Computed values

LiCaSn (P-6m2) / PBEsol with spin–orbit coupling / total e–ph coupling constant 0.27 / proportion of the total e-ph coupling strength λ carried by the three lowest-lying branches 26 % / superconducting Tc 0.00 K / Tc (anisotropic) 0.00 K / electronic heat capacity coefficient renormalised by electron-phonon coupling 3.0 mJ/(K² mol of formula units) / total density of states at EF (spin up + spin down) 0.34 per eV per atom